First-principles data

With HSE06-D3(BJ) on r²SCAN+rVV10 geometries, we obtain for a bilayer of GaSe-type Ga2SeTe (Te-Ga-Ga-Se from the bottom) on ZrSe2 midway between AbC AbbA and AbC BccB stacking (sites lettered from the bottom, anions in capitals, strained to a common lattice) (remark: not checked against measurements) a dipole potential step (upper vacuum relative to lower vacuum) of -249.7 mV.

Calculations on a bilayer of MoSiGeN4 (N-Si-N-Mo-N-Ge-N from the bottom) on MoSi2N4 midway between AbBcBbA BcCaCcB and AbBcBbA CaAbAaC stacking (sites lettered from the bottom, anions in capitals, strained to a common lattice) with HSE06-D3(BJ) on r²SCAN+rVV10 geometries (remark: not checked against measurements) yield a dipole potential step (upper vacuum relative to lower vacuum) of -587.2 mV.

Calculations on a parallel bilayer of GaSe-type AlSe on GaSe in AbbA AbbA stacking (sites lettered from the bottom, anions in capitals, strained to a common lattice) with HSE06-D3(BJ) on r²SCAN+rVV10 geometries (remark: not checked against measurements) yield a dipole potential step (upper vacuum relative to lower vacuum) of 7.6 mV.

With optB86b-vdW, we obtain for a bilayer of BiTeBr (Te-Bi-Br from the bottom) in AbC CbA stacking (sites lettered from the bottom, anions in capitals) (remark: not checked against measurements) a dipole potential step (upper vacuum relative to lower vacuum) of -1541.2 mV.

Calculations on HfSe₂ under HfSSe (S-Hf-Se from the bottom), AbC AcB-stacked bilayer (sites lettered from the bottom, anions in capitals, strained to a common lattice) with optB86b-vdW (remark: not checked against measurements) yield a dipole potential step (upper vacuum relative to lower vacuum) of 33.7 mV, an interlayer C-mode frequency (rigid-layer approximation) of 11.8 cm⁻¹ and a layer-breathing mode (LBM) frequency for rigid layers of 27.3 cm⁻¹.

With HSE06-D3(BJ) on r²SCAN+rVV10 geometries, we obtain for a bilayer of GaSe-type GaInS2 (S-Ga-In-S from the bottom) midway between AbbA BccB and AbbA CaaC stacking (sites lettered from the bottom, anions in capitals) (remark: not checked against measurements) a dipole potential step (upper vacuum relative to lower vacuum) of -827.2 mV.

With HSE06-D3(BJ) on r²SCAN+rVV10 geometries, we obtain for a single GaSe-type InS layer on a single ZrSe₂ layer in antiparallel orientation and AbC BaaB registry (sites lettered from the bottom, anions in capitals, strained to a common lattice) (remark: not checked against measurements) a dipole potential step (upper vacuum relative to lower vacuum) of -54.4 mV.

Calculations on a bilayer of GaSe-type GaInS2 (S-Ga-In-S from the bottom) on GaSe midway between AbbA BaaB and AbbA CbbC stacking (sites lettered from the bottom, anions in capitals, strained to a common lattice) with rev-vdW-DF2 (remark: not checked against measurements) yield a dipole potential step (upper vacuum relative to lower vacuum) of -336.3 mV.